Simulation summary

## NaCdPS4 [I-4], (100) surface, 9.6 Å film
MACE-MPA-0 (machine-learned potential) results
surface energy: 0.22 J/m2

## trigonal La$_{2}$Pd$_{6}$Al (10$\bar{1}$0) [P$\bar{3}$m1], slab thickness = 14.9 Å
r2SCAN results
work function: 3.24 eV

## rhombohedral CsIBr$_{2}$ (10$\bar{1}$0) [R$\bar{3}$m], slab thickness = 14.8 Å
LDA results
electron affinity: 4.24 eV

## trirutile ZnTa$_{2}$O$_{6}$, substitutional Ca impurity at the Ta site, on 1 of 8 sublattice sites
M06 results
remark: doubtful: the run may have ended in a false, metastable or unconverged electronic or spin state
computed widest gap near the Fermi level: 3.924 eV
net spin moment of the cell: 1 μB
largest spin moment on one atom: 0.336 μB
measured: undoped ZnTa2O6 (Pbcn): band gap = 4.36 eV

## orthorhombic Al$_{3}$N$_{2}$P [Cmc2$_{1}$]
HSE06 results
formation energy: -1.13 eV/atom

## MgLa3Al [Cmcm], (001) surface, 10.9 Å film
r2SCAN+D3(BJ)+SOC results
surface energy: 0.93 J/m2

## monoclinic Cu$_{2}$HgSiSeTe$_{3}$ (010) [Cm], slab thickness = 8.5 Å
HSE06 results
remark: doubtful: the cells may differ in a second way, such as a distortion that only some of them made, so their differences needn't come from the stated change
surface energy: 0.35 J/m2

## pyrite LiO$_{2}$ (001), slab thickness = 9.6 Å
BEEF-vdW results
density of states within about 0.2 eV of the Fermi level: 1.044 states/eV per atom